Within HSE06, dangling bond on a C atom bonded to three C, near the interface of SiO2 on diamond(111) (0.9 Å into the diamond from interface 1) (remark: one site in one model; one charge is only metastable; this method failed its lab check on Si and SiC) is found to have a transition level above valence band of diamond (+1/0) of -0.05 eV.